BaSiN$_{2}$ in I$\bar{4}$2d, no. 122 by TPSS -> formation enthalpy -1.2 eV atom⁻¹
WMoTiC$_{3}$ in P$\bar{6}$, no. 174 by RPA@r²SCAN -> formation enthalpy -0.1 eV atom⁻¹
Zr3Sc2Zn in P4/mmm by PET-OMAD-S (machine-learned potential) -> formation enthalpy -0.1 eV atom⁻¹
TaV$_{2}$C$_{2}$ in R$\bar{3}$m, no. 166 by r²SCAN+SOC -> formation enthalpy -0.6 eV atom⁻¹
Sr2LaNbO6 in Fm-3m by LDA (remark: doubtful: it includes the strain energy of another functional's geometry) -> formation enthalpy -3.2 eV atom⁻¹
MnP-type WP by PET-OMAD-S (machine-learned potential) -> formation enthalpy -0.5 eV atom⁻¹
RaPbSO$_{6}$ in P312, no. 149 by r2SCAN -> formation enthalpy -1.4 eV atom⁻¹
In$_{4}$O$_{4}$I$_{3}$Br in Cm, no. 8 by SevenNet-0+D3(BJ) (machine-learned potential) -> formation enthalpy -1.3 eV atom⁻¹